Calculations on a (100)-oriented slab of MnYSiN (~7 Å thick, indexed on the ordered crystal's axes, outermost Mn replaced by Co) with PBEsol+DMFT yield a largest lasting moment of a d shell in the paramagnet of 1.559 μB and a largest instantaneous moment of a d shell of 2.377 μB.
With PBEsol, we obtain for monoclinic Nb2Ti3C4 (001) [#12] (6.5 Å thick film) a density of states within about 0.2 eV of the Fermi level of 0.772 states/eV per atom.
With r2SCAN, we obtain for an arsenic-for-tellurium substitution (site 3 of 8) in trigonal ordered Cd0.875Zn0.125Te [#156] (substituted fraction x = 1/24) a lattice constant a of 4.568 Å, a lattice constant c of 30.16 Å, a mean distance from the doped site to its 4 nearest neighbours of 2.600 Å and a change in volume per atom of -1.044 %.
Calculations on tetragonal InLaMgSr (110) [#99] (11.1 Å thick film) with r2SCAN yield a surface energy of 0.7 J/m².
Calculations on a neutral tin self-interstitial in hexagonal SnAgNb4C2 [#187] (relative to the pure elements, supercell of 32 atoms) with HSE06 (remark: doubtful: it includes the strain energy of another functional's geometry) yield a defect formation energy of -0.1 eV.
With HSE06, we obtain for orthorhombic AgRhCaSrN [#47] a transverse speed of sound in a polycrystal of 2.587 km/s and an elastic Debye temperature of 311.2 K.
Calculations on a neutral Ta vacancy in TaWS4 [R3m] (24-atom cell, from the pure elements) with LDA (remark: doubtful: it includes the strain energy of another functional's geometry) yield a defect formation energy of 5.8 eV.
With PBEsol+DMFT, we obtain for a (110)-oriented slab of Al4CoIr5 (thickness of about 8 Å, with substitution of the outermost Co by Rh) a largest lasting moment of a d shell in the paramagnet of 1.286 μB, a largest instantaneous moment of a d shell of 1.785 μB and a mass enhancement of the quasiparticles of 1.579.
Calculations on a neutral boron interstitial defect in tetragonal Pd2Ca3 [#127] (30-site supercell, μ_Ca at the Ca-rich limit) with r2SCAN yield a defect formation energy of 1.2 eV.
With PBEsol, we obtain for orthorhombic SnIn3AgCu3 [#25] (remark: doubtful) a density of states within about 0.4 eV of the Fermi level of 0.287 states/eV per atom.
With HISS, we obtain for a chlorine-for-sulfur substitution (site 4 of 4) in orthorhombic W3TaS8 [#44] (substituted fraction x = 1/16) a density of states within about 0.4 eV of the Fermi level of 0.122 states/eV per atom.
With optB88-vdW, we obtain for Sr2Ag2AsSb [Amm2] a calculated band gap of 0.0 eV.